DFT results

We ran HSE06 on monoclinic RhAuSr2O6 (space group #12) and found that its theoretical least direct gap is 1.74 eV. We ran HSE06 on monoclinic PaCa2K3S6 (space group #12) and found that its theoretical least direct gap is 3.56 eV, its theoretical band gap with spin-orbit coupling is 3.46 eV and its theoretical least direct gap with spin-orbit coupling is 3.46 eV. When orthorhombic calcium chromite (space group #63) is calculated with HSE06, the theoretical least direct gap is 4.30 eV. We ran HSE06 on La5MgIr3O16 (space group P-1) and found that its theoretical least direct gap is 1.19 eV.